First-principles data

formula  symmetry  case  theory  remark  result
Ge3N4  I41/amd  Mo dopant on a Ge site (Mo_Ge) (6-fold site), 1 out of 12  r²SCAN  -  substitution energy 0.82 eV
Sr2FeO3Br  P4/nmm  sheet, 2 layers  r²SCAN+D3(BJ)  -  cleaving energy 0.33 J m⁻²
TaNb2N3  P-3m1  C dopant on a N site (C_N) (site 4 of 4), 1 out of 24  GGA-PBEsol  -  substitution energy 1.24 eV
In4P3Sb  R3m  (11-20) face, d_slab = 8.5 Å  HSE  -  calculated Eg 1.66 eV
CsRbFeH4  I-4m2  -  r²SCAN+rVV10  doubtful: it includes the strain energy of another functional's geometry  Cs2FeH4–Rb2FeH4 mixing energy (I4/mmm endmembers as reference) 12.30 meV atom⁻¹
AgCd2GaS4  Pmn21  Pt substituting for Ag, 1 in 4  r²SCAN  -  substitution energy 1.71 eV
Ba2Sr2Pd  P4/mmm  neutral Pd vacancy, 30-atom cell, from the pure elements  GGA-PBEsol  -  formation energy E_f 1.02 eV
Cs2ThI2Br4  I4/mmm  -  HSE  -  volume 45.7 Å³ per atom
Cs3NaAu2As2  Pm  -  HSE  -  mass per unit volume 5.616 g/cm3; mean distance to the closest neighbouring atom 2.982 Å; a-axis lattice constant 6.477 Å; unit cell dimension b 6.532 Å; c lattice constant 6.986 Å; angle between the a and c axes of the conventional cell 105.0 °
Y3RhGa3Sn2  -  slab cut parallel to the (10-10) plane, around 12 Å in thickness, indices relative to the ordered structure's axes, outermost Sn exchanged for Pb  r²SCAN  -  work function 3.45 eV
MnWO4  P2/c  neutral W-site vacancy (V_W), 24-atom host supercell, chemical potentials taken from the elemental phases  r²SCAN  doubtful  formation energy E_f 8.91 eV
Al2BP2As  I-4m2  Sb dopant on a P site (Sb_P), 1 out of 18  r²SCAN  -  substitution energy 1.25 eV
Mg4Bi3  I-43d  -  LDA  -  electronic density of states near the Fermi level (within about 0.4 eV) 0.505 states/eV per atom
Cu3AsS4  I-42m  Fe dopant on a Cu site (Fe_Cu) (site 1 of 2), 1 out of 12  HSE12  -  M_tot per cell 3.235 μ_B; maximum atom-resolved spin moment 3.489 μ_B
Sc5Co4Ga  P4/mmm  (110) face, d_slab = 8.8 Å  HSE  doubtful  spin polarisation in the vicinity of the Fermi level 2.33 %
VNiPtSi3  I212121  -  PET-OMat-S (machine-learned potential)  -  heat of formation -0.39 eV per atom